Calculated properties

Compound, Symmetry, Functional, Change in the lowest direct HSE06 energy gap per unit volumetric strain [eV]
orthorhombic Ba4FI4P, "I222, orthorhombic", HSE06 under pressure (with r2SCAN+rVV10's cells and pressures), 3.79
Cs2ScInF6, Fm-3m, HSE06 under pressure (with r2SCAN's cells and pressures), 3.25
cubic Au3La3Sb4, "I-43d, cubic", HSE06 under pressure (with r2SCAN's cells and pressures), -1.45
trigonal I10PbTl6, "P-31c, trigonal", HSE06 under pressure (with r2SCAN+rVV10's cells and pressures), 3.51
cubic Li3O3Sc, "Pm-3m, cubic", HSE06 under pressure (with r2SCAN's cells and pressures), 1.06
tetragonal Au2S2Sr, "I41/amd, tetragonal", HSE06 under pressure (with r2SCAN+rVV10's cells and pressures), 5.24
CsNa2Pb2Cl7, I4/mmm, HSE06 under pressure (with PBEsol's cells and pressures), 2.54
tetragonal NaRbS, "P4/nmm, tetragonal", HSE06 under pressure (with r2SCAN+rVV10's cells and pressures), -4.56
hexagonal CaSe, "P63/mmc, hexagonal", HSE06 under pressure (with r2SCAN's cells and pressures), 0.81
mixed-valence perovskite AuCsI3, -, HSE06 under pressure (with r2SCAN+rVV10's cells and pressures), 5.05
Sr2SiSe4, P21/m, HSE06 under pressure (with r2SCAN's cells and pressures), -0.86
CsCuI2, C2/c, HSE06 under pressure (with r2SCAN+rVV10's cells and pressures), -0.60
hexagonal ordered KW1.5Mo1.5Te3, "P-6, hexagonal", HSE06 under pressure (with r2SCAN+rVV10's cells and pressures), 0.06
triclinic I10RuY6, "P-1, triclinic", HSE06 under pressure (with r2SCAN+rVV10's cells and pressures), 1.28
Tl6SnI10, P-31m, HSE06 under pressure (with r2SCAN+rVV10's cells and pressures), 4.59
orthorhombic Sr2Si, Pnma, HSE06 under pressure (with r2SCAN+rVV10's cells and pressures), 1.46